{"compound": "MoReS4", "system": "neutral S vacancy (next to 1 Mo and 2 Re) in a sheet, 36-atom cell", "method": "DFT-LDA", "remark": "doubtful", "density of states within about 0.4 eV of the Fermi energy [states/eV per atom]": 0.336}
{"compound": "Hf1 S1 Se1", "space_group": "C2/m", "system": "two-dimensional structure, 1 ML", "method": "optB88-vdW", "IP [eV]": 6.1}
{"compound": "FeCoPt2", "space_group": "P4mm", "method": "DFT (PBEsol)", "net magnetization [μB per atom]": 1.3}
{"compound": "InAl2SbAs2", "space_group": "Imm2", "system": "(100) surface, 10.5 Å film", "method": "DFT-LDA", "IP [eV]": 5.0}
{"compound": "hexagonal Na3Sb", "space_group": "P63/mmc", "system": "(10-10) surface, 9.3 Å film", "method": "DFT (PBE)", "calculated band gap [eV]": 0.0, "lab value": "Na3Sb (hexagonal, P63/mmc): band gap = 1.1 eV (n-type photocathode)"}
{"compound": "Mn2 Sn1 W1(110) surface", "space_group": "Fm-3m", "system": "film thickness 6.5 Å", "method": "r2SCAN meta-GGA", "remark": "doubtful", "E_vac − E_F [eV]": 4.6}
{"compound": "BN", "system": "neutral B vacancy in a sheet, under +1.6% of biaxial strain in its plane, 32-atom cell", "method": "optB88-vdW", "IP [eV]": 6.2}
{"compound": "Ca1 Cd1 Ge1 P2(11-20) surface", "space_group": "P6_3mc", "system": "film thickness 5.9 Å", "method": "r2SCAN meta-GGA", "remark": "doubtful: it includes the strain energy of another functional's geometry", "surface energy per unit area [J/m²]": 0.7}